zinc-blende GaAs (F-43m), N on As's site next to interstitial H, charge +1, C3v symmetry, local vibrational mode: the 4th highest of 4 by r2SCAN meta-GGA => harmonic wavenumber 398 cm^-1, harmonic frequency with the defect's H replaced by D 388 cm^-1, ν̃_harm (¹⁴N → ¹⁵N at the defect's N) 387 cm^-1
amorphous gallium-zinc oxide (1:1 Ga:Zn), Ga atom (neighbours O at 1.83, 1.86 and 1.92 Å; nearest metal Zn at 2.84 Å; 1.91 Å from the defect) with the most spin in its sphere at an O vacancy holding one H (charge 0; as H on metal; the missing O was bonded to 2 Ga and 1 Zn; nearest metals Zn at 1.8 Å, Ga at 1.9 Å, Ga at 2.1 Å, Zn at 3.4 Å and Ga at 3.5 Å) by HSE06 on r2SCAN geometries (remark: a learned potential made the glass; this form is never the stable one in HSE06) => s contribution to the local spin moment in the PAW sphere 0.138 electrons, on-site p spin magnetisation within the PAW radius 0.128 electrons, net spin of d character in the atom's projector augmented-wave sphere 0.005 electrons
N_O defect in a-In-Ga-Zn-O with a cation ratio of In:Ga:Zn = 2:1:2, on the oxygen site formerly bound to gallium at 1.94 Å, zinc at 1.98 and 1.99 Å and indium at 2.22 Å by HSE06 hybrid DFT (remark: a learned potential made the glass; not checked against measurements, and a related check on crystals missed; a single hole may be bound too weakly; one site in one model; includes a lasting rearrangement of the glass) => effective two-electron correlation energy (U_eff) -0.42 eV
sapphire (aluminum oxide), fluorine–vacancy defect pair (F_O–Va_Al), charge -1, spin 1/2, about C1 symmetry, nucleus: F with 3 Al at 1.84 to 2.05 Å, part of the defect, 3.1 Å from the atom with the most spin by DD-PBE0 on HSE06 geometries => isotropic part of the fluorine-19 hyperfine coupling -0.35 MHz, axial component b of the fluorine-19 hyperfine interaction (A∥ = a_iso + 2b) 3.76 MHz, net unpaired spin inside the atomic Voronoi polyhedron 0.001 electrons
clean monoclinic HfO₂(001), ordered monolayer of the phosphonic acid C8H19O3P (R-PO(OH)2 → RPO3H* + H*, R = octyl, H* on a surface anion), 3.79 × 10¹⁴ molecules/cm², 1 per cell by rev-vdW-DF2 => tail gauche bond count 0 per cell, mean molecule–substrate bond count 3 per molecule, average O(molecule)–Hf(surface) bond distance 2.29 Å
CCH₂CHC on Ru(0001) by rev-vdW-DF2 (remark: this method missed its lab check) => formation energy ΔEf with respect to gaseous CH₄ and H₂ 3.17 eV
beta-silicon nitride, chromium substituting for silicon, charge +1, spin 1/2, about Cs symmetry, nucleus: Si with 4 N at 1.72 to 1.76 Å, 2.96 Å from the atom with the most spin, mean of 2 alike by DD-PBE0 on HSE06 geometries => net unpaired spin inside the atomic Voronoi polyhedron 0.006 electrons
gaseous V(O)H, name: hydridooxovanadium by ωB97M-V//ωB97X-D3(BJ) (remark: not checked against measurements) => vertical ionization energy 8.63 eV, adiabatic IE 8.24 eV, VEA 1.10 eV, electron affinity E(optimized neutral) − E(optimized anion) 1.21 eV, vertical detachment energy of the anion 1.30 eV
amorphous oxide with a metal composition of In:Ga:Zn = 2:1:3, O atom (neighbours Ga at 1.93 Å (which has 4 O), Zn at 2.02 Å (3 O), Zn at 2.13 Å (4 O), In at 2.14 Å (5 O); 2.79 Å from the defect) at an O vacancy holding one H (charge +1; as H on metal; the missing O was bonded to 1 In, 1 Ga and 2 Zn; nearest metals Ga at 1.8 Å, Zn at 2.0 Å, Zn at 2.4 Å, In at 2.6 Å and Zn at 3.5 Å) by HSE06 on r2SCAN geometries (remark: such values missed their lab check; a learned potential made the glass) => ¹⁷O NMR quadrupolar coupling parameter C_Q 4.57 MHz, η (EFG) 0.89
Rh (Fm-3m), under a constant hydrostatic pressure of 8 GPa, in tension along [111], other stresses relaxed, stress and strain counted from the hydrostatic state by r2SCAN meta-GGA (remark: run without spin, though a magnetic state lies lower at the highest stress) => effective elastic modulus of the slowest sound wave at tensile strain ε = 5% 101.0 GPa, effective elastic modulus of the slowest sound wave at tensile strain ε = 7.5% 78.0 GPa
O vacancy in amorphous In–Ga–O with a cation ratio In:Ga of 1:5, simulation cell of 180 atoms, sample ID 7 by r2SCAN + transition-state theory (remark: a learned potential made the glass; not checked against measurements) => log10 D (cm²/s) at 100 °C, EF at the CBM, with trapping in charge state 0 -21.1, log10 D (cm²/s) at 200 °C, EF at the CBM, with trapping in charge state 0 -17.2, log10 D (cm²/s) at 300 °C, EF at the CBM, with trapping in charge state 0 -14.7, log10 D (cm²/s) at 400 °C, EF at the CBM, with trapping in charge state 0 -12.9
clean Si(001)-(2×1) surface, band of the Si-H stretch of SiH bonded to three Si (one mode per cell) at the reacting site after the step SbH3(g) → SbH2* + H* (at the two atoms of one dimer (bare Si and bare Si)), cell area 2.4 nm² by DFT (PBEsol) (remark: not checked against measurements; the product may have lower forms; rough, from few k-points) => IR band intensity per simulation cell (sum over both field directions parallel to the surface) 15 km/mol
amorphous InGaZnO4 (cooled at 270 K/ps), Zn atom (bonded to 4 O; to 5 O without the defect; 3.28 Å from the defect) at an O vacancy holding two H (charge +2; as one H on metal and a hydroxyl; the missing O was bonded to 1 In, 1 Ga and 2 Zn; nearest metals Ga at 1.8 Å, Zn at 2.1 Å, In at 2.3 Å, Zn at 2.5 Å and Zn at 3.3 Å) by r2SCAN meta-GGA (remark: such values missed their lab check; a learned potential made the glass) => ⁶⁷Zn quadrupole coupling C_Q (eQV_zz/h) 21.3 MHz, η (EFG) 0.41
BCl₃ on fluorinated bixbyite In₂O₃(111) (3.4 bridging F/nm²), associative (non-dissociative) adsorption at 0.56 nm⁻² by r2SCAN+rVV10 => shortest bond length between an Cl atom of the adsorbate and an In atom of the surface 2.61 Å, shortest bond length between an B atom of the adsorbate and an O atom of the surface 1.42 Å, largest Δr(B–Cl) upon adsorption 0.197 Å
antipolar orthorhombic (Pbca) ZrO2 with Y on 12.5% of the cation sites and compensating vacancies on 3.12% of the O sites, with the dopants filling adjacent cation planes in turn, normal to the polar phase's c axis, stress-free, Zr28Y4O62 cell by r2SCAN+rVV10 => effective coordination number (ECN) of Y 6.7, average bond length of Y 2.290 Å, effective coordination number (ECN) of Zr 6.6, average bond length of Zr 2.144 Å, effective coordination number (ECN) of O 3.4, average bond length of O 2.156 Å
(110) surface of molybdenum with a 2×1 superstructure of oxygen in threefold hollows at half-monolayer coverage, surface Mo atom (bonded to 2 O and 10 Mo, and to N of the adsorbate; 1.1 Å below the adsorbate-free surface's top heavy atom) beside the adsorbed product of the step N2H4 → NHNH2* + H* (N2H4 dissociates at a bond to H), areal coverage of 0.89 per square nanometer by RPBE ΔSCF on r2SCAN+rVV10 geometries (remark: the product may have lower forms) => Mo 3d5/2 binding energy (referenced to the Fermi level, calibrated to one measured line) 228.29 eV, binding energy offset of the molybdenum 3d5/2 photoemission peak from the substrate's own peak 0.40 eV
amorphous In-Zn oxide (In:Zn = 1:3), In atom (neighbours O at 2.15, 2.20, 2.23, 2.31, 2.31 and 2.42 Å; nearest metal Zn at 2.99 Å; 2.22 Å from the defect) at an O vacancy (charge +1; the missing O was bonded to 1 In and 3 Zn; nearest metals Zn at 1.9 Å, Zn at 2.0 Å, Zn at 2.1 Å, In at 2.2 Å and Zn at 3.1 Å) by HSE06 on r2SCAN geometries (remark: a learned potential made the glass; it may ionize in a larger cell; this form is never the stable one in HSE06) => s contribution to the local spin moment in the PAW sphere 0.013 electrons, on-site p spin magnetisation within the PAW radius 0.012 electrons, net spin of d character in the atom's projector augmented-wave sphere 0.006 electrons
an isolated pair of neutral Mg and Sb atoms, lowest electronic state found, relative to the separate atoms by scalar-relativistic LDA (remark: not checked against measurements) => interaction energy at a separation of 0.2 Å 10842.4 eV, interaction energy at a separation of 0.25 Å 6675.5 eV, interaction energy at a separation of 0.3 Å 4430.8 eV, interaction energy at a separation of 0.35 Å 3089.5 eV, interaction energy at a separation of 0.45 Å 1576.9 eV, interaction energy at a separation of 0.5 Å 1161.2 eV
cubic boron nitride, aluminum interstitial, charge +3, defect conc. 1E20 cm-3, w/o free-carrier scattering by r2SCAN + T-matrix and Boltzmann transport (remark: this method missed its lab check on dopants that give free carriers; the defect's scattering is probably a little low) => average phonon-defect scattering rate at 3 THz 0.56 ns⁻¹, average phonon-defect scattering rate at 4 THz 1.9 ns⁻¹, average phonon-defect scattering rate at 6 THz 13 ns⁻¹, average phonon-defect scattering rate at 8 THz 67 ns⁻¹, average phonon-defect scattering rate at 12 THz 360 ns⁻¹, average phonon-defect scattering rate at 16 THz 300 ns⁻¹
an extra Cu atom in amorphous La2Hf2O7, charge +1, Fermi level at mid-gap, mean over cells' lowest sites by r2SCAN+rVV10 on r2SCAN geometries (remark: not checked against measurements; a learned potential made the glass) => incorporation energy with respect to bulk Cu 0.75 eV, dissolution energy with respect to a free Cu atom -3.39 eV
polar orthorhombic (Pca21) HfO2 with Al on 6.25% of the cation sites, Ti on 3.12% of the cation sites and compensating vacancies on 1.56% of the O sites, stress-free, one quasi-random Hf29Al2TiO63 cell by DFT-LDA => ⟨ε^S⟩, static relative permittivity 23.7, ε11^S (static, a = long axis) 19.3, static dielectric constant along b at fixed strain 25.0, εcc(0) at fixed strain, c being the polar axis 26.8
ZnEt2 adsorbed on bare RuAl(110), associative (non-dissociative) adsorption at 1.00 nm⁻² by r2SCAN+rVV10 (remark: this method missed its lab check; at best metastable, as a reacted form is lower in r2SCAN+rVV10) => adsorption energy, negative when adsorption is favourable -2.10 eV
tetragonal ditantalum silicide (Ta₂Si) (I4/mcm, #140), 0.2 at.% Ta-rich by PBEsol + transition-state theory with r2SCAN vibrations (remark: the same calculation in r2SCAN missed its lab check on diffusion in compounds; a lower path may exist) => Ea of the formula-unit net-transport diffusivity (not tracer) at 300 °C, ⊥ c 6.27 eV, log10 of the mass-transport (not tracer) diffusion coefficient of whole formula units in cm²/s at 100 °C in the basal plane -85.2, log10 of the mass-transport (not tracer) diffusion coefficient of whole formula units in cm²/s at 300 °C in the basal plane -55.7, log10 of the mass-transport (not tracer) diffusion coefficient of whole formula units in cm²/s at 400 °C in the basal plane -47.5
perovskite SrHfO₃ containing 1 Sr vacancy and 2 interstitial H per 8 formula units, Pm-symmetry configuration, lowest in energy of those found, stress σ = 0 by r2SCAN+rVV10 (remark: not checked against measurements) => average Sr bond length 2.681 Å, shortest Sr–ligand distance 2.521 Å, ECN of Sr 8.3, greatest distance of any Sr atom from its ideal site 0.29 Å, average Hf bond length 2.076 Å, shortest Hf–ligand distance 2.020 Å
isolated system of two neutral ruthenium atoms, for the lowest-energy unrestricted determinant found by scalar-relativistic r2SCAN => expectation value of the S² operator with the atoms 1.3 Å apart 0.20, expectation value of the S² operator with the atoms 1.4 Å apart 0.08, expectation value of the S² operator with the atoms 1.5 Å apart 0.00, expectation value of the S² operator with the atoms 1.6 Å apart 0.00, expectation value of the S² operator with the atoms 1.8 Å apart 0.00, expectation value of the S² operator with the atoms 2 Å apart 6.04
neutral Kr atom interacting with a neutral Te atom in vacuum, lowest state found, referenced to the free atoms by scalar-relativistic Hartree-Fock (remark: not checked against measurements) => interaction energy at a separation of 3.5 Å 0.161 eV, interaction energy at a separation of 3.75 Å 0.078 eV
substitutional F on the O site in amorphous Ga-Zn-O (Ga:Zn = 1:5), O site, host d(O–Zn) = 1.82, 2.05, 2.12, 2.18 Å, EF = E_CBM, μ = ½E(F₂) and ½E(O₂) by HSE06 (relaxed in HSE06) (remark: a learned potential made the glass; not checked against measurements; one site in one model) => energy of formation for charge state +1 -0.64 eV, energy of formation for charge state -1 -0.34 eV
rhombohedral Cu₉S₅ (R3̄m, #166), DFT-r2SCAN optimised crystal structure by r2SCAN meta-GGA => average Fermi velocity 3.00 ×10⁵ m/s
the aqueous conversion of [Cu(C2H7NO)2(H2O)2]²⁺ (octahedral, doublet, ligand bound by 2 alcohol OH and 2 amine N, protonated at coordinated alcohol O ×2) to [Cu(C2H7NO)2(H2O)3]²⁺ (octahedral, doublet, ligand bound by 1 alcohol OH and 2 amine N, protonated at alcohol O and coordinated alcohol O), balanced by liquid water; ligand, in any protonation state: ethanolamine by r2SCAN-D4/SMD//B3LYP-D4 with no outer waters (remark: not checked against measurements) => standard ΔG at 25 °C 11.0 kJ/mol
hydroxylated wurtzite ZnO(0001) with 5.6 bridging OH/nm², reaction O-ZnEt* + N2O → O-Zn(OEt)* + N2 (oxidant's insertion; following O-H* + ZnEt2 → O-ZnEt* + C2H6; the grafted Zn is bonded to one O and one OH of the surface), 1.08 nm² surface cell by RPBE//r2SCAN+rVV10 (remark: not checked against measurements; a structure isn't fully relaxed; the polar slab has an unscreened field) => activation energy from the adsorbed state 1.43 eV, ΔETS with reactants at infinite separation as reference 1.72 eV, backward barrier from the adsorbed products 3.85 eV, maximum uphill energy along the full pathway through desorption, from any state to any later one 1.72 eV
wurtzite AlN doped with Zr (12.5% of cation sites), charge-compensated by cation vacancies (4.17% of cation sites), stress-free, single Al₄₀Zr₆N₄₈ special quasirandom structure, collective polarization reversal through the hexagonal-BN-like intermediate by HSE06 on r2SCAN+rVV10 geometries (remark: not checked against measurements) => polarization switching barrier 144.6 meV per formula unit
the gas-phase dissociative electron attachment e⁻ + RhH(PF3)2 → RhH(PF3)⁻ + PF3 by r2SCAN-D4//ωB97X-D3(BJ) (remark: not checked against measurements) => 0 K thermochemical limit for the reaction 0.27 eV